Calculated properties

NbWCo4 [P-3m1], Zr_{Nb}, on 1 of 6 sublattice sites
functional: r2SCAN
cell parameter a: 4.678 Å
c: 7.689 Å
average distance from the impurity site to the 16 nearest atoms: 2.825 Å
atomic volume change ΔΩ/Ω_0: 0.711 %

(010)-oriented ScInZnSe3 surface [P21/m], 7.7 Å thick film
functional: PBEsol
ionization potential (IP): 4.9 eV